First-principles data

When CaCo2O4 (Pmmn) is calculated with r²SCAN, the lattice parameter a is 5.651 angstrom, the lattice parameter b is 10.77 angstrom, the cell length c is 4.901 angstrom, the ρ is 4.942 g/cm3 and the average distance from each atom to its closest neighbor is 1.951 angstrom.
We ran PBE on Al2GaPAs2 (P3m1) (uniaxial [0001] strain of +1.5%) and found that its reciprocal of the direction-averaged inverse hole effective mass is 0.176 m_e, its strain energy per atom is 2.015 meV atom⁻¹ and its uniaxial normal stress (compression negative) is 1.938 GPa.
When WMo7N8 (P-6m2) (+0.5% uniaxial strain along [0001]) is calculated with PBEsol, the lattice parameter a is 2.830 angstrom, the cell length c is 22.75 angstrom, the ρ is 10.18 g/cm3, the average distance from each atom to its closest neighbor is 2.145 angstrom, the shortest N nearest-neighbour distance is 2.122 angstrom and the maximum first-shell bond length around nitrogen is 2.232 angstrom.
When simple cubic germanium (Pm-3m) is calculated with PBEsol, the mean density of states in a window of roughly ±0.2 eV centred on EF is 0.459 states/eV per atom.
When Ga2AlAs3 (Imm2) (+2% biaxial strain in the (001) plane) is calculated with GLLB-SC, the electron effective mass is 0.07 m_e.
When a sheet of WSSe is calculated with HSE06@PBE, the EA is 3.37 eV.
When BiZnK4As (R3m) (biaxial ε∥ = -1%, (10-10) plane) is calculated with PET-OMAD-S (machine-learned potential), the strain energy per atom is 0.708 meV atom⁻¹ and the average in-plane normal stress (+ tensile, − compressive) is -0.295 GPa.
We ran PET-MAD-S 1.6 (machine-learned potential) on InGa3N2Sb2 (R3m) and found that its incompressibility is 72 GPa.
When copper cobalt tin selenide (Cu2CoSnSe4) (Fmm2) (uniaxial [001] strain of +3%) is calculated with PBEsol, the maximum first-shell bond length around tin is 2.636 angstrom and the strain averaged over the two transverse directions is -1.161 %.
We ran vdW-DF2 on ordered Li2Si0.5Ge0.5O3 (Cm) (uniaxial [001] strain of +2.4%) and found that its average volume per atom is 11.2 A^3/atom.
When wurtzite CuCl (P63mc) (-0.5% biaxial strain in the (0001) plane) is calculated with GFN1-xTB (tight binding), the lowest optical phonon frequency at Γ (imaginary shown as negative) is 50.84 1/cm.
We ran MACE-MPA-0+D3(BJ) (machine-learned potential) on ordered AlP0.25As0.25Sb0.5 (Cm) (biaxial ε∥ = -1%, (100) plane) and found that its strain energy per atom is 2.074 meV atom⁻¹ and its average in-plane normal stress (+ tensile, − compressive) is -1.361 GPa.
When InAgI4 (R-3m) is calculated with PBE+D3(BJ), the mean density of states in a window of roughly ±0.4 eV centred on EF is 0.755 states/eV per atom.
When ordered PbHf0.5Zr0.5O3 (R3m) (pressure: 3 GPa) is calculated with RPBE, the reciprocal of the direction-averaged inverse hole effective mass is 0.847 m_e.
When PtZrSe4 (P2/m) (pressure: 1.5 GPa) is calculated with GFN1-xTB (tight binding) (remark: doubtful: it relaxed to a cell whose proportions differ from the given one's by over 8%), the average volume per atom is 20.9 A^3/atom.
When ScKNa2F6 (Fm-3m) is calculated with SevenNet-l3i5 (machine-learned potential), the average volume per atom is 18.3 A^3/atom.